{"formula": "AgMnAlTe3 (silver manganese aluminum telluride)", "sg": "P1", "xc": "MS-PBEl", "largest local spin magnetic moment μ_spin [Bohr magnetons]": 4.335}
{"formula": "FeCr2S4 (iron chromium sulfide)", "sg": "C2/m", "case": "12 GPa", "xc": "PBEsol+DMFT", "computed band gap Eg [eV]": 0.00}